DFT results

1. CaGeN (#129), neutral Ca vacancy, 24-atom simulation cell: optB88-vdW DOS within ~0.4 eV of EF 0.180 states/eV per atom
2. GaNiRu2Sc4 (#166), Al substitutional on Ga, 1 of 4 replaced: r²SCAN DOS within ~0.4 eV of EF 0.495 states/eV per atom
3. ScAuSn (P-62m): r²SCAN DOS within ~0.4 eV of EF 0.481 states/eV per atom
4. YPtPdIn (P63mc), neutral Pd interstitial, 32-atom cell: HSE06 DOS within ~0.4 eV of EF 0.433 states/eV per atom